DFT results

formula  space group  system  theory  theoretical largest E_g near the Fermi energy [eV]  theoretical E_gap (HOMO-LUMO) [eV]
rhombohedral GaAl5N6 (gallium aluminum nitride)  R3  -  revPBE+D3(BJ)  3.719  3.719
TiSiC2  P3m1  neutral C-on-Si antisite (site 2 of 2), 32-atom cell  r²SCAN  1.129  1.129